Compound	Space group	Functional	States at the Fermi level [per eV per atom]
Sr4PtAg	P4/mmm	r2SCAN	0.58
Ca₂Au₂GaAl₃	Cm	r2SCAN	0.28
K₂Cu₃InF₁₂	C2/m	r2SCAN	0.057
SrAg₃Al₃	P2₁/m	r2SCAN	0.27